Hf(NMe2)4 adsorbed on hydroxylated monoclinic ZrO2(-111), with 4.5 bridging OH per nm², undissociated, 0.75 molecules/nm² | RPA@PBEsol//r²SCAN+rVV10 (remark: not checked against measurements; a bond of the surface opens) | E_ads (negative for stable adsorption): -2.61 eV
Al(NMe2)3 adsorbed on amorphous SiO2 with 4.1 OH per nm², undissociated, 0.69 molecules/nm² | ωB97M-V//r²SCAN+rVV10 (remark: the same calculation in r2SCAN+rVV10 missed its lab check; one small patch, and a learned potential made the glass; counts from the monomer, though the vapour can be largely dimers; the surface is metastable, as it has a lower form; at best metastable, as a reacted form is lower in r2SCAN+rVV10) | E_ads (negative for stable adsorption): -1.59 eV
SiMe3(NEt2) adsorbed on Si0.5Ge0.5(100)-(2×1), with one H on each dimer atom, undissociated, 0.82 molecules/nm² | r²SCAN+rVV10 (remark: not checked against measurements; one random arrangement of the alloy) | E_ads (negative for stable adsorption): -0.57 eV
CF2/freestanding 1L-MoS2 with V_S in the top S plane at a concentration of 1 per 16 sites of that plane, undissociated, 0.72 molecules/nm² | r²SCAN+rVV10 (remark: not checked against measurements) | E_ads (negative for stable adsorption): -1.79 eV
SiH3(NMe2) adsorbed on fluorinated rutile TiO2(110), with 5.2 terminal F and 5.2 bridging F per nm², undissociated, 0.87 molecules/nm² | rev-vdW-DF2//r²SCAN+rVV10 (remark: not checked against measurements; the gap nearly closes, so it's sensitive to the cell and method; depends on the slab's thickness; the surface is metastable, as it has a lower form; at best metastable, as a reacted form is lower in r2SCAN+rVV10) | E_ads (negative for stable adsorption): -0.72 eV
GeH4(ads) on β-Si3N4(0001), surface termination 6.0 NH2/nm² + 6.0 NH/nm², undissociated, 0.67 molecules/nm² | HSE06-D3//r²SCAN+rVV10 (remark: not checked against measurements) | E_ads (negative for stable adsorption): -0.29 eV
EtOH adsorbed on chlorinated monoclinic HfO2(-111), with 2.3 terminal Cl and 6.9 bridging Cl per nm², undissociated, 0.76 molecules/nm² | RPBE-D3//r²SCAN+rVV10 (remark: not checked against measurements) | E_ads (negative for stable adsorption): -0.35 eV
HBr adsorbed on a bare GaN(10-10) slab, undissociated, 1.01 molecules/nm² | HSE06-D3//r²SCAN+rVV10 (remark: not checked against measurements; at best metastable, as a reacted form is lower in r2SCAN+rVV10) | E_ads (negative for stable adsorption): -0.68 eV
chd adsorbed on Al-terminated RuAl(100), chd: 1,3-cyclohexadiene | r²SCAN+rVV10//rev-vdW-DF2 (remark: the same calculation in rev-vdW-DF2 missed its lab check) | adsorption energy (negative values indicate binding): -1.69 eV | ΔE_f [CH4(g)/H2(g) reference]: 5.71 eV
cyclo[CH2CH2CH2CHCH] adsorbed on Sc/Si-terminated ScSi(010) (axes c < a < b) | r²SCAN+rVV10//rev-vdW-DF2 (remark: the same calculation in rev-vdW-DF2 missed its lab check; the program warned about an electronic state) | adsorption energy (negative values indicate binding): -0.93 eV | ΔE_f [CH4(g)/H2(g) reference]: 4.50 eV
SiCl3N(C(CH3)(NCH(CH3)2))(CH(CH3)2) adsorbed on a CoSi2(111) slab terminated by Si atoms | rev-vdW-DF2 (remark: this method missed its lab check; a lower, chelated state may have been missed) | adsorption energy (negative values indicate binding): -0.35 eV | ΔE_form against gas-phase CH4, NH3, SiH4, HCl and H2: 3.37 eV
dimethylaluminum chloride on clean In0.5Ga0.5As(110), undissociated, 0.69 molecules/nm² | RPA+rSE@PBEsol//r²SCAN+rVV10 (remark: not checked against measurements; the alloy is an ordered stand-in; counts from the monomer, though the vapour can be largely dimers) | E_ads (negative for stable adsorption): -1.63 eV
HfBr4 adsorbed on OH-terminated amorphous Al2O3 (7.2 OH nm⁻²), undissociated, 0.90 molecules/nm² | ωB97M-V//r²SCAN+rVV10 (remark: not checked against measurements; one small patch, and a learned potential made the glass; the surface is metastable, as it has a lower form; a bond of the surface opens) | E_ads (negative for stable adsorption): -2.75 eV
hexafluorobutadiene adsorbed on bare bixbyite In2O3(111), coverage 0.56 per nm², intact | r²SCAN+rVV10 (remark: not checked against measurements; electrons probably enter the slab's conduction band, so it's sensitive to the cell and method; a lower structure may have been missed; a bond of the surface opens) | E_ads (negative for stable adsorption): -3.06 eV
EtSH/MgO(100) (clean surface), undissociated, 0.71 molecules/nm² | HSE06-D3//r²SCAN+rVV10 (remark: not checked against measurements) | E_ads (negative for stable adsorption): -0.71 eV
CH4(ads) on bare cubic-phase TaN(100), distorted, undissociated, 0.65 molecules/nm² | vdW-DF2 (remark: the same calculation in r2SCAN+rVV10 missed its lab check; the thin slab distorts; the surface is metastable, as it has a lower form) | E_ads (negative for stable adsorption): -0.14 eV